DFT results

a stepped Ag(100) surface with a single Fe adatom at a close-packed step was studied in transition-state theory on PBEsol with r2SCAN+rVV10's prefactor (remark: the same calculation in r2SCAN+rVV10 missed its lab check on barriers; the adatom is metastable, as it's lower once it enters or rearranges the surface), where its intralayer hop rate per path on the terrace, 25 °C equals 0.95 s⁻¹, its intralayer hop rate per path on the terrace, 100 °C equals 330 s⁻¹, its intralayer hop rate per path on the terrace, 250 °C equals 250000 s⁻¹ and its intralayer hop rate per path on the terrace, 400 °C equals 1e+07 s⁻¹.
one Cu adatom at the triangular-microfaceted B step of the Re(0001) surface was studied in transition-state theory on RPBE with r2SCAN+rVV10's prefactor (remark: the same calculation in r2SCAN+rVV10 missed its lab check on barriers), where its intralayer hop rate per path on the terrace, 25 °C equals 1.1e+10 s⁻¹, its intralayer hop rate per path on the terrace, 100 °C equals 3.1e+10 s⁻¹ and its intralayer hop rate per path on the terrace, 250 °C equals 1.1e+11 s⁻¹.
Within transition-state theory on PBEsol, one Ni adatom at the triangular-microfaceted B step of the Ru(0001) surface (remark: the same calculation in r2SCAN+rVV10 missed its lab check on barriers) is found to have an intralayer hop rate per path on the terrace, 25 °C of 2.6e+07 s⁻¹, an intralayer hop rate per path on the terrace, 100 °C of 2.7e+08 s⁻¹, an intralayer hop rate per path on the terrace, 250 °C of 4.1e+09 s⁻¹ and an intralayer hop rate per path on the terrace, 400 °C of 1.8e+10 s⁻¹.
Within transition-state theory on PBEsol, a single Cu adatom at an A step (with a square microfacet) of Ti(0001) (remark: the same calculation in r2SCAN+rVV10 missed its lab check on barriers; only a scale, as the barrier is under 3 kT) is found to have an intralayer hop rate per path on the terrace, 25 °C of 2.5e+11 s⁻¹, an intralayer hop rate per path on the terrace, 100 °C of 3.9e+11 s⁻¹, an intralayer hop rate per path on the terrace, 250 °C of 6.4e+11 s⁻¹ and an intralayer hop rate per path on the terrace, 400 °C of 8.4e+11 s⁻¹.
Within transition-state theory on PBEsol with r2SCAN+rVV10's prefactor, a stepped W(110) surface with a single Pt adatom at a close-packed step (remark: the same calculation in r2SCAN+rVV10 missed its lab check on barriers) is found to have an intralayer hop rate per path on the terrace, 25 °C of 5.5 s⁻¹, an intralayer hop rate per path on the terrace, 100 °C of 970 s⁻¹, an intralayer hop rate per path on the terrace, 250 °C of 350000 s⁻¹ and an intralayer hop rate per path on the terrace, 400 °C of 9.2e+06 s⁻¹.
Within transition-state theory on r2SCAN+rVV10, one Mg adatom at the triangular-microfaceted B step of the Au(111) surface (remark: this method missed its lab check on barriers) is found to have an intralayer hop rate per path on the terrace, 25 °C of 3.5e+10 s⁻¹ and an intralayer hop rate per path on the terrace, 100 °C of 7.8e+10 s⁻¹.
Within transition-state theory on RPBE with PBEsol's prefactor, one Mn adatom at the triangular-microfaceted B step of the Hf(0001) surface (remark: the same calculation in r2SCAN+rVV10 missed its lab check on barriers; functionals disagree on its spin) is found to have an intralayer hop rate per path on the terrace, 25 °C of 4.7e+10 s⁻¹.